Calculated properties

Q: What does r²SCAN give for Ga at the Σ5 (210)/[001] symmetric tilt GB in body-centred cubic Mo (one solute atom per 0.89 nm²) (remark: only its sign was checked against measurements)?
A: The Rice-Wang embrittlement energy per solute atom, signed negative for embrittlers and positive for cohesion enhancers, solute at its lowest-energy site on either fracture surface is -1.16 eV and the solute-induced change in work of separation, with the solute at its most stable site on either fracture surface is -0.21 J m⁻².

Q: What does GGA-PBEsol give for W substituting for Si at the (101) twin boundary in MnP-type NiSi (one solute atom per 1.01 nm²) (remark: not checked against measurements; the fracture surfaces are metastable; may depend strongly on the coverage)?
A: The Rice-Wang embrittlement energy per solute atom, signed negative for embrittlers and positive for cohesion enhancers, solute at its lowest-energy site on either fracture surface is 0.09 eV.

Q: What does GGA-PBEsol give for fcc Cu symmetric tilt Σ5 (310)/[001] GB with Y solute (one solute atom per 0.81 nm²) (remark: only its sign in r2SCAN was checked against measurements)?
A: The Rice-Wang embrittlement energy per solute atom, signed negative for embrittlers and positive for cohesion enhancers, solute not redistributed after cleavage is 0.32 eV.

Q: What does GGA-PBEsol give for chlorine at the (20-21)[1-210] symmetric tilt grain boundary in hcp ruthenium (one solute atom per 0.72 nm²) (remark: only its sign in r2SCAN was checked against measurements)?
A: The Rice-Wang embrittlement energy per solute atom, signed negative for embrittlers and positive for cohesion enhancers, solute at its lowest-energy site on either fracture surface is -4.87 eV.